Simulation summary

r²SCAN gives the (0001) surface of hexagonal Li2O2 in P63/mmc (ending in half a plane of Li over O, from the bulk band edges) an electron affinity of 0.34 eV.

HSE06 predicts that the (101) surface plane of β-VO(SO4) in Pnma, no. 62 (outermost layer O, subsurface V, from the bulk band edges) has an electron affinity of 5.61 eV.

HSE06 gives the (113) surface plane of Ba3Sc2O5S in P4/mmm, no. 123 (outermost layer a half layer of Sc2S, subsurface 2 O, from the bulk band edges) an electron affinity of -0.44 eV.

HSE06 gives the (11-20) surface plane of Y3AlO6 in R-3, no. 148 (outermost layer a half layer of O, subsurface Y, from the bulk band edges) an electron affinity of -0.24 eV.

HSE06 gives the (110) surface plane of Ag3Ga2AlSe6 in I-4, no. 82 (outermost layer 3 Se, subsurface Ag3GaAl2, from the bulk band edges) an electron affinity of 4.48 eV.

r²SCAN predicts that the (100) surface plane of Sr2In2O5 in C2/m, no. 12 (outermost layer O, subsurface SrO, from the bulk band edges) has an electron affinity of 2.08 eV.

r²SCAN gives the (10-10) surface plane of La2Si3O9 in P63/m, no. 176 (outermost layer 2 O, subsurface 2 O and 2 La, from the bulk band edges) an electron affinity of 1.95 eV.

r²SCAN predicts that the (100) surface plane of podlesnoite (BaCa2(CO3)2F2) (outermost layer a half layer of BaF2, subsurface CaO, from the bulk band edges) has an electron affinity of 0.35 eV.

r²SCAN gives the (101) surface plane of Ta2Co2AlSb in I-42d, no. 122 (outermost layer a half layer of Co, subsurface TaSb, Co and TaAl, from the bulk band edges) an electron affinity of 3.47 eV.

r²SCAN gives the (010) surface plane of Ca2MgCrN4 in Pmn21, no. 31 (outermost layer Ca2N2, subsurface MgCr, from the bulk band edges) an electron affinity of 1.46 eV.

r²SCAN predicts that the (001) surface plane of Cu10Hg3Zn2Sn5S20 in C2, no. 5 (outermost layer S, subsurface Cu, S, Sn, S, Cu, S, Hg, S, Cu and S, from the bulk band edges) has an electron affinity of 6.05 eV.

r2SCAN+U+rVV10 gives the (10-11) surface plane of CsMnI3 in P63/mmc, no. 194 (outermost layer a half layer of I, subsurface Mn, from the bulk band edges) an electron affinity of 3.37 eV.

r2SCAN+rVV10 predicts that the (101) surface plane of ScSbTe3 in Pnma, no. 62 (outermost layer Sb, subsurface a half layer of Te and Te, from the bulk band edges) has an electron affinity of 3.55 eV.

r²SCAN gives the (201) surface plane of YSc3O6 in Ia-3, no. 206 (outermost layer O (out of 4 O), subsurface Sc, ScO, O, 3 O (out of 4 O) and Y2Sc2, from the bulk band edges) an electron affinity of 2.22 eV.

HSE06 predicts that the (100) surface of Ag2SnTeSe2 in Cmc21 (ending in AgSe over SnTe, from the bulk band edges) has an electron affinity of 4.80 eV.

HSE06 gives the (101) surface plane of SrSi2B2O8 in Pnma, no. 62 (outermost layer a half layer of O, subsurface Sr, from the bulk band edges) an electron affinity of 0.38 eV.

HSE06 predicts that the (131) surface plane of orthorhombic ZnTa2O6 (outermost layer 2 O, subsurface O and 2 O, from the bulk band edges) has an electron affinity of 3.82 eV.

r2SCAN+rVV10 predicts that the (010) surface plane of RbHgSbSe3 in P21/c, no. 14 (outermost layer Rb (out of RbSe), subsurface a half layer of Hg, Se (out of RbSe) and 2 Se, from the bulk band edges) has an electron affinity of 2.56 eV.

HSE06 predicts that the (112) surface plane of Ba2Ca2BiSbS in I4mm, no. 107 (outermost layer a half layer of S, subsurface Sb, from the bulk band edges) has an electron affinity of 3.22 eV.

HSE06 predicts that the (001) surface of FeB2O4 in P-1 (ending in O over B, from the bulk band edges) has an electron affinity of 2.65 eV.

HSE06 gives the (100) surface plane of Ba4Si2Te5Se3 in P1, no. 1 (outermost layer Se (out of TeSe), subsurface Ba2SiTe2 and 2 Se, from the bulk band edges) an electron affinity of 3.35 eV.

HSE06 predicts that the (001) surface plane of Cd4Te3Se in Pmm2, no. 25 (outermost layer a half layer of Cd, subsurface 2 Te, from the bulk band edges) has an electron affinity of 4.10 eV.

HSE06 gives the (211) surface of SrS in Pm-3m (ending in SrS over SrS, from the bulk band edges) an electron affinity of 1.73 eV.

r2SCAN+rVV10 gives the (010) surface plane of AgBS2 in C2/c, no. 15 (outermost layer 2 S, subsurface Ag, from the bulk band edges) an electron affinity of 3.88 eV.